First-principles data

r²SCAN gives the YNi4In(110) surface [F-43m] (outermost layer 2 Ni, subsurface YNi2In and, on the other side, outermost layer YNi2In, subsurface 2 Ni) an average surface energy of the two slab faces of 1.76 J m-2 and a mean direction-averaged surface stress (tensile positive) of 1.6 N/m. r²SCAN gives the (101) surface of MgP2 [P43212] (ending in MgP over P) a WF of 4.80 eV. r²SCAN with HSE06 band edges gives Nd incorporated on the Pb sublattice in lead tetraborate [Pmn21] (remark: further charges may be stable) a zero-phonon line for hole capture in charge state 0 of 4.96 eV, a relaxation energy for hole capture in charge state 0 of 0.73 eV, a mean phonon energy of the q → q + 1 hole-capture transition with q = 0 of 102 meV, a Huang–Rhys factor S (lower bound, hole capture, q = 0) of 7.2, a classical barrier for nonradiative hole capture in charge state 0 of 6.08 eV and a luminescence band maximum for radiative capture of a hole by the defect with charge 0 of 4.23 eV. r²SCAN with HSE06 band edges predicts that the Al(Si) defect in SrY2Si3O10 [P-1] (Wyck. 2i, x/a = 0.17, y/b = 0.86, z/c = 0.33) (remark: further charges may be stable) has an acceptor level (0/-) above E_v of 1.53 eV and an acceptor level (0/-) below E_c of 5.28 eV. r²SCAN+rVV10 with HSE06 band edges gives interstitial S in Zn5Te4S [Imm2] (in the growth that favours it most) (remark: further charges may be stable) a formation energy (E_F = E_g/2) of 1.82 eV. r²SCAN predicts that a dilute Se solute in CoRu7 [P-6m2] (remark: it replaces Ru; with a chemical potential of 0.0 eV for the replaced atom) has a ΔH_sol (elemental solute reference) of 1.46 eV. r²SCAN+rVV10 predicts that the C20H12Cd3N14S6(11-1) surface [P-1] (outermost layer S, subsurface S and HS) has a surface formation energy of 0.12 J m-2. r²SCAN gives a random substitutional alloy of (Zn0.25Mg0.75)2PN3 [Cmc2_1] a heat of mixing of 0.6 meV/atom, an interaction parameter Ω of 0.010 eV per shared site, a mass density of 3.68 g/cm³ and a (V − V_Vegard)/V_Vegard of 0.0 %. r²SCAN predicts that the ScPtGe(100) surface [Pnma] (outermost layer half a layer of Sc, subsurface PtGe) has a WF of 2.92 eV. r²SCAN gives the Sr4Ga(CN2)N3(001) surface [P2_1/c] (outermost layer 2 Sr, subsurface N) an outward relaxation of surface Sr atoms relative to the slab center of -0.16 Å. r²SCAN with HSE06 band edges predicts that the S(F) defect in zirconium fluoride (ZrF4) [P2_1/c] (Wyckoff 4e, x = 0.14, y = 0.66, z = 0.52) (remark: further charges may be stable) has an acceptor level (0/-) above E_v of 5.12 eV and an acceptor level (0/-) below E_c of 2.72 eV. r²SCAN+rVV10 predicts that La2OI3 [C2/m] has an E_vac − E_CBM (monolayer) of 3.24 eV, an out-of-plane distance between a layer's outermost nuclei of 6.52 Å, a bulk interlayer spacing of 8.89 Å and a closest atomic contact between neighboring layers of 3.94 Å. r²SCAN predicts that the Sr2Ni4InSb3(112) surface [P-4m2] (outermost layer NiSb, subsurface Sr2Ni2InSb) has a mean of the two principal surface stresses (tension positive) of -0.1 N/m. r²SCAN+rVV10 gives the (010) surface of UTe4Br5 [P-1] (ending in Br over Br and Te, from the bulk band edges) a conduction band minimum below the vacuum level of 5.09 eV. HSE predicts that Sn on In's site next to Te on As's site in CuAu-I ordered InGaAs2 [P-4m2] (an ordered alloy) has a complex binding energy (p-type limit, E_F = E_v, positive = bound) of -0.44 eV, a complex binding energy (E_F = E_v + E_g/2, positive = bound) of -0.44 eV, a complex binding energy (n-type limit, E_F = E_c, positive = bound) of -0.44 eV and a complex binding energy (neutral pair from neutral constituents, positive = bound) of -0.44 eV. r²SCAN+rVV10 gives the Ba2Sr3Sb4(010) surface [P2_1/c] (outermost layer Ba, subsurface Sr, from the bulk band edges) an ionization potential of 2.66 eV.